First-principles data

- Cu4In3Sn (space group Pmm2), -1.2% uniaxial strain along [001]: PBE density of electronic states g(E) within roughly 0.2 eV on either side of the Fermi level 0.336 states/eV per atom, uniaxial stress (tension positive) -1.173 GPa
- CrNbS4, sheet: LDA (remark: not the ground state) density of electronic states g(E) within roughly 0.2 eV on either side of the Fermi level 0.560 states/eV per atom, DOS spin polarization near E$_{F}$ 23.70 %, largest atomic spin magnetic moment 2.084 μB
- Nb$_{2}$Cd$_{3}$P$_{4}$ (space group #215), on the lattice of Nb2Cd3As4: r2SCAN density of electronic states g(E) within roughly 0.2 eV on either side of the Fermi level 0.675 states/eV per atom
- Hf$_{3}$NbN$_{4}$ (space group #166), -1% biaxial strain in the (0001) plane: RPBE (remark: doubtful) density of electronic states g(E) within roughly 0.2 eV on either side of the Fermi level 0.351 states/eV per atom
- WMoN$_{2}$ (space group #194): LDA density of electronic states g(E) within roughly 0.2 eV on either side of the Fermi level 0.361 states/eV per atom
- HfTiN (space group #65), -2.4% uniaxial strain along [010]: PBE density of electronic states g(E) within roughly 0.2 eV on either side of the Fermi level 0.453 states/eV per atom, E$_{strained}$ − E$_{unstrained}$ 9.324 meV per atom, uniaxial stress (tension positive) -9.121 GPa
- Ru$_{6}$CN$_{2}$ (space group #149), on the lattice of Ta6CN2: r2SCAN density of electronic states g(E) within roughly 0.2 eV on either side of the Fermi level 1.306 states/eV per atom
- HfSe$_{2}$ (space group #164), on the lattice of HfS2: PBE+D3(BJ) density of electronic states g(E) within roughly 0.2 eV on either side of the Fermi level 0.117 states/eV per atom, Hill-averaged shear modulus G$_{H}$ 44.27 GPa, E$_{Hill}$ 109.6 GPa, elastic stiffness constant C$_{11}$ 145.7 GPa, elastic stiffness constant C$_{12}$ 34.73 GPa, elastic stiffness constant C$_{13}$ 34.79 GPa
- Ga2Al2N3As (space group R3m): SCAN density of electronic states g(E) within roughly 0.2 eV on either side of the Fermi level 0.149 states/eV per atom
- Zr2CSn MAX phase (space group P63/mmc), +1.5% biaxial strain in the (0001) plane, other dimensions held: RPBE density of electronic states g(E) within roughly 0.2 eV on either side of the Fermi level 0.394 states/eV per atom
- InGa$_{2}$PBi$_{2}$ (space group #119), -1.5% biaxial strain in the (001) plane: r2SCAN+rVV10 (remark: doubtful: the average over energy may be far from the value at the Fermi level itself, and can even change the other way) density of electronic states g(E) within roughly 0.2 eV on either side of the Fermi level 0.104 states/eV per atom
- TiW (space group Cmmm), +1% biaxial strain in the (010) plane: PBE density of electronic states g(E) within roughly 0.2 eV on either side of the Fermi level 1.444 states/eV per atom, mean Fermi velocity ⟨v$_{F}$⟩ 3.918 10⁵ m/s, E$_{strained}$ − E$_{unstrained}$ 2.487 meV per atom, half-trace of the in-plane stress tensor (compression negative) 2.508 GPa
- Sr$_{2}$Hg$_{4}$CdIn (space group #166), +0.8% uniaxial strain along [1-100]: PBEsol density of electronic states g(E) within roughly 0.2 eV on either side of the Fermi level 0.436 states/eV per atom, E$_{strained}$ − E$_{unstrained}$ 0.161 meV per atom, uniaxial stress (tension positive) 0.272 GPa
- Fe4Co3Pt (space group P4/mmm): PBE density of electronic states g(E) within roughly 0.2 eV on either side of the Fermi level 0.912 states/eV per atom, DOS spin polarization near E$_{F}$ -67.25 %, largest atomic spin magnetic moment 2.811 μB
- AgCuAl3 (space group P2/m), +1% uniaxial strain along [100]: LDA density of electronic states g(E) within roughly 0.2 eV on either side of the Fermi level 0.270 states/eV per atom
- Ga$_{2}$Al$_{3}$ (space group #71): LDA density of electronic states g(E) within roughly 0.2 eV on either side of the Fermi level 0.382 states/eV per atom
- NbMoSe$_{3}$Te (space group #156): optB88-vdW density of electronic states g(E) within roughly 0.2 eV on either side of the Fermi level 0.584 states/eV per atom
- PbCdS2 (space group P4/mmm), on the lattice of SnCdS2: LDA (VWN) density of electronic states g(E) within roughly 0.2 eV on either side of the Fermi level 0.148 states/eV per atom
- Hf$_{2}$NbTi$_{2}$C$_{5}$ (space group #160), +1.5% biaxial strain in the (0001) plane: PBE density of electronic states g(E) within roughly 0.2 eV on either side of the Fermi level 0.234 states/eV per atom, E$_{strained}$ − E$_{unstrained}$ 8.427 meV per atom, half-trace of the in-plane stress tensor (compression negative) 7.860 GPa
- antiperovskite Sc$_{3}$InN, -1% biaxial strain in the (001) plane: PBE density of electronic states g(E) within roughly 0.2 eV on either side of the Fermi level 0.486 states/eV per atom, E$_{strained}$ − E$_{unstrained}$ 2.726 meV per atom, half-trace of the in-plane stress tensor (compression negative) -2.496 GPa
- NiSi (space group #59), +1.2% uniaxial strain along [010]: PBE density of electronic states g(E) within roughly 0.2 eV on either side of the Fermi level 0.285 states/eV per atom, mean Fermi velocity ⟨v$_{F}$⟩ 5.624 10⁵ m/s, E$_{strained}$ − E$_{unstrained}$ 0.356 meV per atom, uniaxial stress (tension positive) 0.624 GPa
- Pd3Au3Sn2 (space group Pmm2): r2SCAN density of electronic states g(E) within roughly 0.2 eV on either side of the Fermi level 0.365 states/eV per atom
- CoAuAs$_{4}$ (space group #12): rev-vdW-DF2 density of electronic states g(E) within roughly 0.2 eV on either side of the Fermi level 0.532 states/eV per atom
- PtTe (space group #166), +1% biaxial strain in the (0001) plane: PBE density of electronic states g(E) within roughly 0.2 eV on either side of the Fermi level 0.490 states/eV per atom, mean Fermi velocity ⟨v$_{F}$⟩ 7.695 10⁵ m/s
- GaBAs$_{2}$ (space group #156): PBE (remark: doubtful) density of electronic states g(E) within roughly 0.2 eV on either side of the Fermi level 0.041 states/eV per atom
- Hf3ZrN4 (space group Cmmm), +2% biaxial strain in the (001) plane: PBE density of electronic states g(E) within roughly 0.2 eV on either side of the Fermi level 0.333 states/eV per atom, E$_{strained}$ − E$_{unstrained}$ 14.15 meV per atom, half-trace of the in-plane stress tensor (compression negative) 9.404 GPa
- CrB-type CuZr: PBE density of electronic states g(E) within roughly 0.2 eV on either side of the Fermi level 1.010 states/eV per atom, mean Fermi velocity ⟨v$_{F}$⟩ 2.271 10⁵ m/s, energy relative to the CsCl-type phase -20.25 meV per atom
- Pd3Ru2PtSi3 (space group Amm2), +1% biaxial strain in the (001) plane: LDA density of electronic states g(E) within roughly 0.2 eV on either side of the Fermi level 0.544 states/eV per atom
- VN (space group Fm-3m), on the lattice of NbN: r2SCAN density of electronic states g(E) within roughly 0.2 eV on either side of the Fermi level 1.096 states/eV per atom, mean Fermi velocity ⟨v$_{F}$⟩ 1.948 10⁵ m/s, DOS spin polarization near E$_{F}$ 85.74 %, largest atomic spin magnetic moment 1.746 μB
- Li$_{2}$TiTeO$_{6}$ (space group #25): PBEsol density of electronic states g(E) within roughly 0.2 eV on either side of the Fermi level 0.064 states/eV per atom
- Ni$_{2}$O$_{2}$Se (space group #109), at 4.5 GPa: r2SCAN density of electronic states g(E) within roughly 0.2 eV on either side of the Fermi level 0.614 states/eV per atom, DOS spin polarization near E$_{F}$ 38.67 %, largest atomic spin magnetic moment 1.010 μB
- V$_{3}$Mn$_{3}$Sn$_{2}$ (space group #6), +2% uniaxial strain along [010]: PBE (remark: doubtful) density of electronic states g(E) within roughly 0.2 eV on either side of the Fermi level 0.717 states/eV per atom, DOS spin polarization near E$_{F}$ 10.73 %, largest atomic spin magnetic moment 2.409 μB